amorphous In-Ga-Zn oxide (In:Ga:Zn = 2:1:1), O atom (bonded to 2 In, 1 Ga and 1 Zn at 1.88 to 2.17 Å), defect-free, quenched sample 1; HSE06 on r2SCAN geometries (remark: such values missed their lab check; a learned potential made the glass); oxygen-17 quadrupolar coupling C_Q: -3.70 MHz
hydroxylated α-Al2O3(0001) (15.3 nm⁻² bridging OH) with 5.8 nm⁻² adsorbed HCl, removal of one surface atom as AlCl3(g), in-plane supercell area: 1.37 nm2; HSE06//r2SCAN+rVV10 (remark: not checked against measurements; an upper bound); E_removal (easiest site found, any ligands from the surface): 2.88 eV
gaseous PI3, name: phosphorus triiodide; ωB97M-V//ωB97X-D3(BJ) (remark: not checked against measurements); adiabatic ionisation energy: 8.73 eV; EA (vertical): 1.05 eV; adiabatic EA: 1.96 eV; anion VDE: 3.07 eV
Ru(0001), with a quarter layer of O in hcp hollows (2×2), C atom (in C7H5O2Ru; bonded to H, 2 C and Ru; one of 5 alike) of reacted RuCpEt(CO)2 (split into C7H5O2Ru (on Ru) and C2H5 (on Ru)), coverage 0.99 per nm²; PBEsol ΔSCF on r2SCAN+rVV10 geometries (remark: its lab check passed, but had no case like this; other products may be lower); C 1s binding energy (referenced to the Fermi level, calibrated to one measured line): 284.77 eV
CHCHCH on Si-terminated tetragonal WSi2(112); r2SCAN+rVV10//rev-vdW-DF2 (remark: the same calculation in rev-vdW-DF2 missed its lab check); formation energy w.r.t. CH4(g) + H2(g): 3.33 eV
amorphous 1:3:6 indium-gallium-zinc oxide, Ga atom (neighbours O at 1.79, 1.89 and 1.90 Å; H at 1.62 Å; nearest metal Zn at 3.10 Å; 1.62 Å from the defect) at an O vacancy holding two H (charge 0; as two H on metals; the missing O was bonded to 1 Ga and 3 Zn; nearest metals Ga at 1.9 Å, Zn at 2.0 Å, Zn at 2.0 Å, Zn at 2.3 Å and Ga at 3.4 Å); LAK ΔSCF on r2SCAN geometries (remark: not checked against measurements; a learned potential made the glass); Ga 2p chemical shift in binding energy, referenced to the average of all Ga sites in the defect-free film: 0.09 eV
methylated amorphous SiO2 with 2.8 × 10¹⁴ Si-CH3/cm² and 1.4 × 10¹⁴ OH/cm² (SiOCH model), reaction Ru(chd)(CO)3 → Ru(chd)(CO)2* + CO (Ru(chd)(CO)3 = tricarbonyl(1,3-cyclohexadiene)ruthenium) at a full inhibitor layer of bis(dimethylamino)dimethylsilane (bound by SiMe2(NMe2)2 + H* → SiC4H12N* + C2H7N; 0.7 per nm²), 1.45 nm² periodic slab model; HSE06-D3(BJ)//r2SCAN+rVV10 (remark: not checked against measurements; one patch of a glass that a learned potential made; the slab may have a lower form); reaction energy from the separated reactants to the separated products: 1.36 eV
NH3 adsorbed on 4H-SiC(0001), with one H on each top Si atom, coverage 1.02 per nm², intact; RPA+rSE@PBEsol//r2SCAN+rVV10 (remark: not checked against measurements); adsorbate binding energy E_b (more negative = stronger binding): -0.09 eV
an isolated pair of neutral Mn and Cs atoms, lowest electronic state found, relative to the separate atoms; scalar-relativistic r2SCAN (remark: not checked against measurements); energy relative to the separated atoms at R = 0.7 Å: 656.6 eV; energy relative to the separated atoms at R = 0.8 Å: 410.1 eV; energy relative to the separated atoms at R = 0.9 Å: 258.5 eV; energy relative to the separated atoms at R = 1 Å: 162.3 eV; energy relative to the separated atoms at R = 1.1 Å: 105.3 eV; energy relative to the separated atoms at R = 1.2 Å: 70.34 eV
amorphous 2:2:1 indium-gallium-zinc oxide, Ga atom (bonded to 5 O at 1.85 to 2.12 Å), defect-free quenched configuration #4; r2SCAN with semicore states (remark: such values missed their lab check; a learned potential made the glass); ⁷¹Ga quadrupole coupling constant (C_Q): -15.0 MHz
cobalt disilicide in Fm-3m, vanadium-on-silicon substitution; r²SCAN; defect relaxation volume (192-site supercell): 2.7 Å³; nearest defect atom–Co distance: 2.29 angstrom; Bader charge on the V point-defect atom: 1.17 e
surface vacancy in fcc Ir(331), larger surface supercell with 180 sites in total, non-reconstructed; RPBE (remark: not checked against measurements); formation energy with respect to the bulk: 0.73 eV
otherwise H-terminated Si(111), band of the antisymmetric P-H stretch of PH2 bonded to Si (one mode per cell) at the reacting site after the step PH3(g) → PH2* + H* (at two neighbouring top atoms (bare Si and bare Si)), slab model with a cell area of 1.2 nm²; GGA-PBEsol (remark: not checked against measurements; the product may have lower forms; rough, from few k-points); in-plane infrared intensity I_x + I_y per cell: 29 km/mol
the reaction CH3C(CH)CH2* → CH3C(CH)CH* + H* on Mo(110); rev-vdW-DF2 (remark: not checked against measurements); reaction energy relative to isolated adsorbed species, without coadsorbate interactions: -0.44 eV
gas-phase dissociative ionization e⁻ + TiF4(SMe2) → TiF4 + Me2S⁺ + 2 e⁻; B2GP-PLYP-D3(BJ)//ωB97X-D3(BJ) (remark: not checked against measurements); thermodynamic threshold energy at 0 K: 9.11 eV
the gas-phase dissociative electron attachment e⁻ + Si(NH2) → Si + NH2⁻; B2GP-PLYP-D3(BJ)//ωB97X-D3(BJ) (remark: not checked against measurements); thermodynamic threshold energy at 0 K: 3.69 eV
alpha-ThSi2-type lanthanum disilicide in I4_1/amd; RPBE + Boltzmann transport (remark: the same calculation in r2SCAN missed its lab check); phonon-limited electrical resistivity along a at 295 K: 25.2 μΩ cm; phonon-limited electrical resistivity along c at 295 K: 24.8 μΩ cm; direction-averaged phonon-limited resistivity at 295 K: 25.1 μΩ cm
InGaZnO4 (amorphous, low density, 5.24 g/cm³), O atom (bonded to 2 In and 1 Ga; 3.49 Å from the defect) at an O vacancy (charge 0; the missing O was bonded to 2 In and 1 Ga; nearest metals In at 1.7 Å, In at 1.8 Å, Ga at 2.2 Å, Ga at 2.9 Å and In at 3.4 Å); r²SCAN (remark: such values missed their lab check; a learned potential made the glass); oxygen-17 quadrupolar coupling C_Q: 5.02 MHz; electric-field-gradient (EFG) asymmetry η: 0.27
reaction Ni(Cp)* → Ni* + (Cp)* on Al/Ni-terminated NiAl(110) precovered with 12.8 Al per nm², periodic surface cell of 0.94 square nanometres; harmonic transition-state theory on r2SCAN+rVV10//rev-vdW-DF2 (remark: the same calculation in rev-vdW-DF2 missed its lab check on clean surfaces' barriers; the barrier may be too high, as the path starts above the reactants' lowest state; the saddle is mainly another motion than the bond's breaking); log10 k_fwd (s⁻¹) at 200 °C: 0.2; log10 k_fwd (s⁻¹) at 300 °C: 2.5; log10 k_fwd (s⁻¹) at 400 °C: 4.1
(21-30)-oriented 180° domain wall in ZnO with the wurtzite structure, kinked IDB*, kink spacing 2½ cells, migrating by kink motion, -4% biaxial strain perpendicular to the polar axis; HSE06 on r2SCAN+rVV10 geometries (remark: not checked against measurements); domain wall energy: 201.7 mJ/m²; areal energy barrier for rigid domain-wall motion by one step: 139.8 mJ/m²
bixbyite indium oxide, Tc_In defect, lowest-energy configuration for each charge state; r²SCAN (remark: the supercell may bias an open shell's anisotropy; not checked against measurements); lowest principal elastic dipole moment at charge +3 and E_F = E_v (positive sign: defect expands the lattice): 0.3 eV; middle principal elastic dipole moment at charge +3, Fermi level at VBM (sign convention: positive expands the crystal): 1.2 eV; most positive principal value of the elastic dipole tensor for charge state +3, Fermi level pinned at the VBM (positive for an expansive defect): 2.7 eV
zinc blende indium phosphide in F-43m, B_i diffusion, path: the lowest for long-range travel, charge +1; GGA-PBEsol (remark: a rival form or path lies close; the same calculation in r2SCAN missed its lab check); ΔV_m (> 0 if the migration barrier rises under compression): -3.2 Å³; minimum ∂E_m/∂ε_biax over orientations, (001) plane, tensile strain positive: -13 meV/%; maximum ∂E_m/∂ε_biax over orientations, (001) plane, tensile strain positive: 61 meV/%; min. dE_m/dε over orientations (uniaxial stress ∥ [110], tensile ε > 0): -6 meV/%; (∂E_m/∂ε)_max over orientations, uniaxial stress along [110], tension positive: 51 meV/%
the reaction Rh(CH3CH(CH2)CH3)Cl2* → RhCl2* + CH3CH(CH2)CH3* on Al/Rh-terminated RhAl(110); harmonic transition-state theory on optB88-vdW//rev-vdW-DF2 (remark: the same calculation in rev-vdW-DF2 missed its lab check on barriers); log10 k_fwd (s⁻¹) at 200 °C: 4.9; log10 k_fwd (s⁻¹) at 300 °C: 6.3; log10 k_fwd (s⁻¹) at 400 °C: 7.3; log10 k_b (s⁻¹ per site, unit coverages) at 300 °C: 4.5
gallium zinc oxide (amorphous, 5 Ga per 1 Zn), O atom (bonded to 3 Ga at 1.83 to 1.92 Å), defect-free quenched configuration #2; HSE06 on r2SCAN geometries (remark: such values missed their lab check; a learned potential made the glass); oxygen-17 quadrupolar coupling C_Q: 6.35 MHz
single Rh atom on free-standing graphene with a 3-atom vacancy cluster (trivacancy); rev-vdW-DF2 on r2SCAN+rVV10 geometries (remark: the same calculation in r2SCAN+rVV10 missed its lab check); binding energy at the most stable site, relative to the free atom (positive = bound): 7.69 eV; energy at the most stable site relative to an adatom on the pristine sheet: -5.92 eV
a shorted capacitor of polar (Pca21) Hf0.5Zr0.5O2 (001) between Mo(110) electrodes, 8 cation planes thick, ordered alloy, bcc Mo strained to fit the film, abrupt single-domain model, polarization counted from cubic fluorite, with 1/2 O removed and 1/2 F added for each outermost cation at its top interface, polarized toward the top interface; TASK on r2SCAN+rVV10 geometries (remark: not checked against measurements); Δ(E_CBM − E_F) at the top interface relative to the stoichiometric termination: 0.14 eV
rutile TiO2 with 1 Mg for Ti and 1 O vacancy in 8 formula units, lowest arrangement found, (001) film at +2% biaxial strain, space group P1, the ideal rutile cell's axes a ≤ b; GGA-PBEsol (remark: not checked against measurements; functionals disagree on whether it's polar; the cell is polar, so this may be a frozen ferroelectric's response; undoped rutile TiO2 comes out much too soft; includes local shifts around the defects); point-charge polarization with formal ionic charges: 14.1 μC/cm2
single Si atom on a freestanding h-BN monolayer with one N vacancy, the relaxed defect's two sides differ, and one is called the upper; HSE06-D3(BJ) on r2SCAN+rVV10 geometries (remark: barely checked against measurements); binding energy at the most stable site (relative to the free atom, positive if bound): 5.10 eV; energy relative to an adatom on the pristine sheet (at its deepest site): -4.32 eV
hydrogenated amorphous silicon carbon nitride (SiCN:H) with 39 at.% H (model composition Si36N22C28H54), reaction Si-N + H2S → Si-SH + H-N of one molecule with one Si-N bond, at one 1.73 Å bond picked as typical, with the attacked Si bonded to 2 N and 2 C, and the leaving N to 1 H and 2 Si at angles of 121° and 123° to the bond, with the molecule beside it, before it reacts; r2SCAN+rVV10 (remark: the glass is a bond-switching model); Bader atomic charge Q of the attacked silicon centre: 2.97 e; leaving N Bader charge: -2.01 e; Bader charge of the molecule-derived S: 0.02 e; Bader effective charge of the H atom that undergoes transfer: 0.00 e
anti-aligned bilayer HfSe2 under interlayer sliding (initial stacking AbC AcB, final stacking AbC BaC), out-of-plane pressure of 1 GPa, stacking labeled bottom to top, anions in uppercase; rev-vdW-DF2 (remark: not checked against measurements; sensitive to the choice of valence shells); interlayer sliding barrier: 19.24 meV per unit cell; lateral sliding barrier divided by the in-plane cell area: 1.593 meV/Å^2; maximum interlayer shear stress: 372 MPa
Hf3As2 (hafnium arsenide) in Pnma, r²SCAN geometry, b < c < a setting; PBEsol + Boltzmann transport with a constant mean free path (remark: the same calculation in r2SCAN missed its lab check); Hall carrier concentration n_H at 295 K (from the magnitude of the mean R_H): 0.851 ×10²² cm⁻³; Hall mobility at 295 K normalized to a 1 nm mean free path: 2.38 cm² V⁻¹ s⁻¹
cubic dysprosium oxide, Mo_i defect; HSE (remark: a lower state may be missing; less sure for a partly filled d or f shell; the host's gap may be too narrow; this method missed its lab check); (3+/2+) charge transition level above the VBM: 2.83 eV; (3+/2+) charge transition level below the CBM: 2.64 eV; (2+/+) charge transition level above the VBM: 3.18 eV; (2+/+) charge transition level below the CBM: 2.29 eV; (+/0) charge transition level above the VBM: 4.25 eV; (+/0) charge transition level below the CBM: 1.22 eV